a Ga dangling bond (backed by two As and one O) with added F near the interface of Al2O3 on Ga-terminated GaAs(001), 0.5 Å into the GaAs from interface 2, the lower cation-terminated (001) face of GaAs against Al2O3 by DFT-r2SCAN (remark: one site in one model; shallow levels aren't counted; a lower structure may be missing) => equilibrium defect charge state across the full band gap of GaAs 0.00 e